Within DFT-r2SCAN, Th3CmO8 (R-3m) is found to have a V/N of 14.3 A^3/atom. La2RuIn (Amm2) was studied in DFT-r2SCAN, where its main component Vzz of the EFG tensor at Ru equals -8.39 ×10²¹ V/m², its quadrupole asymmetry parameter for ruthenium equals 0.78, its Ru quadrupolar coupling constant CQ (absolute value) equals 93.3 MHz, its Ru NQR frequency ν_NQR (highest line) equals 25.6 MHz, its main component Vzz of the EFG tensor at In equals 15.1 ×10²¹ V/m² and its quadrupole asymmetry parameter for indium equals 0.39. Within DFT-r2SCAN, BaRh2Sn (R-3m) is found to have an E_f of -0.49 eV/atom. Within r2SCAN+rVV10, InTe3 (Cmcm) is found to have a bare intraband plasma frequency ħω_p of 5.82 eV, a minimum Drude plasma frequency over polarization directions of 1.82 eV, a lowest-energy plasmon of 6.62 eV, a plasmonic FOM (−Re ε/Im ε) at 633 nm of 0.39, a solar absorptivity of the opaque material of 32 % and a daylight transmittance of a 10 nm film of 24 %. VRh3Pt2 (Cmmm) was studied in DFT-r2SCAN, where its mean Bader effective charge QB of V equals 1.29 e, its mean Bader effective charge QB of Rh equals -0.20 e and its mean Bader effective charge QB of Pt equals -0.35 e. Sc4InSe6 (Cmcm) was studied in DFT-r2SCAN, where its ρλ product along the least favorable axis equals 346 ×10⁻¹⁶ Ω m². Within DFT-r2SCAN, Y2Pd3AlGe4 (P-4m2) is found to have a bare intraband plasma frequency ħω_p of 4.02 eV, a minimum Drude plasma frequency over polarization directions of 2.13 eV, a lowest-energy plasmon of 15.48 eV, a solar absorptivity of the opaque material of 45 %, a daylight transmittance of a 10 nm film of 27 % and a width of the hyperbolic frequency range of 0.00 eV. Within DFT-HSE06, BiTa3(PO4)6 (R3) is found to have a calculated smallest valence-to-conduction band separation at the same k-point of 4.56 eV, a calculated SOC-corrected band gap of 4.45 eV and a calculated direct band gap with SOC of 4.45 eV. Within DFT-r2SCAN, Ni3CuAl2 (Cmmm) is found to have a bare intraband plasma frequency ħω_p of 4.56 eV, a minimum Drude plasma frequency over polarization directions of 3.35 eV, a lowest-energy plasmon of 19.08 eV, a plasmonic FOM (−Re ε/Im ε) at 633 nm of 0.46, a solar absorptivity of the opaque material of 39 % and a daylight transmittance of a 10 nm film of 31 %. Within DFT-r2SCAN, RbPuO4 (P21/c) is found to have an electron effective mass m* of 3.90 m₀. WPd2 (Immm) was studied in DFT-r2SCAN, where its V/N equals 14.8 A^3/atom. NiGe4 (I4/mmm) was studied in DFT-r2SCAN, where its absorptive part of the interband relative permittivity at 3 eV equals 19 and its absorptive part of the interband relative permittivity at 5 eV equals 7.5. LaYMgZn (P4mm) was studied in DFT-r2SCAN, where its ρλ product along the least favorable axis equals 25.5 ×10⁻¹⁶ Ω m² and its spin polarization of the current equals -21 %. C44H30N4 (P-1) was studied in DFT-HSE06, where its calculated bandgap equals 1.97 eV. Lu2CoGe2 (C2/m) was studied in DFT-r2SCAN, where its closest Co–Ge contact distance equals 2.35 angstrom and its closest Lu–Ge contact distance equals 2.85 angstrom. Tm3Rh3Ga8 (Immm) was studied in DFT-r2SCAN, where its unscreened plasma frequency equals 3.12 eV, its rms band velocity at the Fermi level equals 3.51 ×10⁵ m/s, its ρ0λ product equals 20.0 ×10⁻¹⁶ Ω m², its minimum unscreened plasma frequency equals 2.31 eV, its ħω_p (max) equals 3.47 eV and its ρ × λ (best axis) equals 17.2 ×10⁻¹⁶ Ω m².